CuAuMg₄ (#97); AM05; calculated energy gap 0.00 eV
ZrHfS₃Te (#156), biaxially strained by +1.5% in the (0001) plane; r2SCAN+D3(BJ); calculated energy gap 0.00 eV
Ga₂Sc (#191); hybrid DFT (HSE06); E_form -0.61 eV atom⁻¹
Sr₃Ba₃SSe₃Te₂ (#8); AM05 (remark: doubtful: it includes the strain energy of another functional's geometry); E_form -1.91 eV atom⁻¹
SnPt₂Mg (#139); vdW-DF3-opt1; E_form -0.61 eV atom⁻¹
MgZn2In2O6 (R3m); DFT (r2SCAN); average volume per atom 12.7 Å³/atom
ZnRh₂Hf (#225); PET-OMat-S (machine-learned potential); average volume per atom 15.4 Å³/atom
Z phase (CrTaN); PBEsol+DMFT; largest lasting magnetic moment of any d shell in the paramagnetic regime 0.135 Bohr magnetons; largest instantaneous d-shell magnetic moment 1.873 Bohr magnetons; quasiparticle mass enhancement factor m*/mb 1.195
MoAs₂ (molybdenum diarsenide) (#12), relaxed from C2; DFT-PBEsol; bulk modulus 156 GPa
RhKSe₂ (#164), at the lattice parameters of KRhS₂; MACE-MPA-0 (machine-learned potential); lowest q = 0 optical phonon frequency ν_opt (minus sign if imaginary) 109.0 cm^-1
VPd2Ni2 (C2/m); DFT (r2SCAN); ρ 9.977 g/cm3; average nearest-neighbor distance ⟨dNN⟩ 2.542 angstrom; unit cell dimension a 8.294 angstrom; b 3.582 angstrom; cell parameter along the c axis 5.944 angstrom; conventional-cell β 134.1 deg
Ga₃NiSc₂ (#156); DFT (r2SCAN); average volume per atom 17.0 Å³/atom